clean W(110), reaction BuNH2 → C4H10N* + H* (by C-H scission; BuNH2 = butylamine), 1.13 nm² periodic slab model by optB88-vdW//r²SCAN+rVV10 (remark: not checked against measurements) => reaction energy (from the separated reactants to the adsorbed products, with the surface annealed) -1.98 eV